Calculated properties

According to r2SCAN, the (001) surface of YMn2Si2 (I4/mmm) (top layer a half layer of Y, then Si) has a shift of the outer Y atoms toward the vacuum, relative to the slab midplane of -0.23 Å.
At the r2SCAN level, the (100) surface of ε-Bi2O3 (top layer Bi, then O) shows a shift of the outer Bi atoms toward the vacuum, relative to the slab midplane of -0.01 Å.
At the r2SCAN level, the (110) surface of NiIrCuGa (F-43m) (ending in NiIrCuGa over NiIrCuGa) shows a shift of the outer Ni atoms toward the vacuum, relative to the slab midplane of -0.17 Å, a shift of the outer Ir atoms toward the vacuum, relative to the slab midplane of -0.10 Å, a shift of the outer Cu atoms toward the vacuum, relative to the slab midplane of 0.13 Å and a shift of the outer Ga atoms toward the vacuum, relative to the slab midplane of 0.09 Å.
According to r2SCAN+rVV10, the (001) surface of CrO2F2 (P21/c) (top layer F, then O) has a shift of the outer F atoms toward the vacuum, relative to the slab midplane of 0.21 Å.
According to r2SCAN, the (100) surface of Pt5ZnAs (P4/mmm) (ending in half a plane of Pt2Zn over Pt3As) has a shift of the outer Pt atoms toward the vacuum, relative to the slab midplane of -0.15 Å and a shift of the outer Zn atoms toward the vacuum, relative to the slab midplane of 0.05 Å.
According to r2SCAN, the (100) surface of TiFeSb (F-43m) (ending in half a plane of Fe over TiSb) has a shift of the outer Fe atoms toward the vacuum, relative to the slab midplane of -0.14 Å.
At the r2SCAN level, the (10-11) surface of ordered Sc2ZnIn0.5Ga0.5 (R-3m) (top layer a half layer of In, then Sc) shows a shift of the outer In atoms toward the vacuum, relative to the slab midplane of -0.09 Å.
At the r2SCAN level, the (010) surface of LaMg3Zn2 (C2/m) (top layer LaMg3Zn2, then LaMg3Zn2) shows a shift of the outer Zn atoms toward the vacuum, relative to the slab midplane of -0.19 Å, a shift of the outer La atoms toward the vacuum, relative to the slab midplane of -0.22 Å and a shift of the outer Mg atoms toward the vacuum, relative to the slab midplane of 0.02 Å.
At the r2SCAN level, the (100) surface of orthorhombic Ca2Ge (top layer Ca, then Ca) shows a shift of the outer Ca atoms toward the vacuum, relative to the slab midplane of -0.53 Å.
According to r2SCAN, the (11-20) surface of Ni2Ga (P63/mmc) (top layer Ni2Ga, then Ni2Ga) has a shift of the outer Ga atoms toward the vacuum, relative to the slab midplane of 0.15 Å.
According to r2SCAN+U, the (01-12) surface of SmFe3(BO3)4 (R32) (top layer a half layer of O, then FeB, a half layer of O and O) has a shift of the outer O atoms toward the vacuum, relative to the slab midplane of -0.30 Å.
At the r2SCAN level, the (001) surface of ZrFe4P2 (P42/mnm) (top layer ZrFe4P2, then ZrFe4P2) shows a shift of the outer Zr atoms toward the vacuum, relative to the slab midplane of -0.25 Å, a shift of the outer Fe atoms toward the vacuum, relative to the slab midplane of -0.06 Å and a shift of the outer P atoms toward the vacuum, relative to the slab midplane of 0.13 Å.
At the r2SCAN level, the (010) surface of beta-BaP2O6 (top layer O, then P and 2 O) shows a shift of the outer O atoms toward the vacuum, relative to the slab midplane of 0.10 Å.
According to r2SCAN+rVV10, the (20-1) surface of Nb2PdS6 (C2/m) (top layer S, then 2 S) has a shift of the outer S atoms toward the vacuum, relative to the slab midplane of 0.02 Å.
At the r2SCAN level, the (101) surface of CaSi2 (I41/amd) (ending in Ca over Si) shows a shift of the outer Ca atoms toward the vacuum, relative to the slab midplane of -0.29 Å.
At the r2SCAN level, the (010) surface of LaP5 (P21/m) (top layer P, then a half layer of P, a half layer of P, P and La2P2) shows a shift of the outer P atoms toward the vacuum, relative to the slab midplane of -0.50 Å.
At the r2SCAN level, the (101) surface of HfTi2Pd4Sb4 (I-42m) (top layer a half layer of Sb, then Pd) shows a shift of the outer Sb atoms toward the vacuum, relative to the slab midplane of -0.21 Å.
According to r2SCAN, the (10-11) surface of Fe3Ga2 (R-3m) (top layer Ga, then Fe) has a shift of the outer Ga atoms toward the vacuum, relative to the slab midplane of -0.12 Å.
At the r2SCAN level, the (001) surface of Ti2V3C4 (C2/m) (top layer Ti, then C) shows a shift of the outer Ti atoms toward the vacuum, relative to the slab midplane of -0.10 Å.
According to r2SCAN, the (001) surface of infinite-layer SrCuO2 (P4/mmm) (ending in half a plane of CuO2 over Sr) has a shift of the outer Cu atoms toward the vacuum, relative to the slab midplane of -0.03 Å and a shift of the outer O atoms toward the vacuum, relative to the slab midplane of -0.33 Å.
According to r2SCAN, the (101) surface of Rb2PdH4 (P42/mnm) (ending in Rb over 2 H) has a shift of the outer Rb atoms toward the vacuum, relative to the slab midplane of -0.07 Å.
At the r2SCAN+rVV10 level, the (110) surface of Cd8Te7Se (F-43m) (ending in half a plane of Cd4Te4 over Cd4Te3Se) shows a shift of the outer Te atoms toward the vacuum, relative to the slab midplane of 0.18 Å.
According to r2SCAN, the (100) surface of Heusler Ni2MnSb (top layer a half layer of Ni, then MnSb) has a shift of the outer Ni atoms toward the vacuum, relative to the slab midplane of -0.49 Å.
According to r2SCAN, the (101) surface of YNiSn (Pnma) (top layer Y, then YNiSn) has a shift of the outer Y atoms toward the vacuum, relative to the slab midplane of -0.15 Å.